Simulation summary

At the r2SCAN+rVV10 level, HfCl4 adsorbed on fluorinated anatase TiO2(001), with 4.7 terminal F per nm² (coverage 0.78 per nm², intact) (remark: the real surface's reconstruction is left out) shows a shortest bond from adsorbate Cl to surface Ti of 2.41 angstrom, a shortest bond from adsorbate Hf to surface O of 2.10 angstrom and a largest Hf-Cl bond length change, adsorbed minus free molecule of 0.324 angstrom.
According to r2SCAN+rVV10, SiMeCl3 adsorbed on bare TiN(100) (coverage 0.86 per nm², intact) (remark: at best metastable, as a reacted form is lower in r2SCAN+rVV10) has a shortest bond from adsorbate Cl to surface Ti of 2.52 angstrom, a shortest bond from adsorbate Si to surface N of 1.72 angstrom, a largest Si-Cl bond length change, adsorbed minus free molecule of 0.306 angstrom, a largest Si-C bond length change, adsorbed minus free molecule of 0.042 angstrom and a largest C-H bond length change, adsorbed minus free molecule of 0.002 angstrom.